DFT results

According to HISS, CaPtCu2 (R3m) (on the lattice of CaNiCu2) has a computed band-gap energy of 0.00 eV. According to DFT (PBEsol), Mg3ZnSe4 (Amm2) (-2% biaxial strain in the (010) plane) (remark: without LO-TO splitting) has an ω_max(Γ) of 319 1/cm. At the DFT-LDA level, Mg2Zn3S4Se (R3m) shows a computed band-gap energy of 1.69 eV. According to rVV10, MnGa4 (Im-3m, No. 229) has a magnetic moment per atom of 0.00 Bohr magnetons per atom. At the vdW-DF3-opt1 level, Sr2AuAs (R-3m) shows a lowest optical phonon frequency at Γ (imaginary shown as negative) of 67.48 1/cm. According to DFT (PBEsol), Zr2Pd4HgAu (Cmmm, No. 65) has a bulk modulus K of 178 GPa. According to PBEsol+SOC, MoCo5RhGa (Pmmm, No. 47) has a magnetic moment per atom of 0.46 Bohr magnetons per atom. According to MS1, Mg2Si2P3Sb (C2, No. 5) has a ΔE_f of -0.35 eV/atom.